First-principles data

compound	system	functional	minimum S-Co distance [Å]	minimum S-Si distance [Å]	net Bader charge of the S solute atom [e]	expansion normal to the boundary relative to the clean boundary [Å]
S substituting for Si at the Σ3 (112)[1-10] symmetric tilt grain boundary in fluorite CoSi2	solute coverage of 0.96 nm⁻²	r2SCAN	2.18	2.34	-0.81	0.01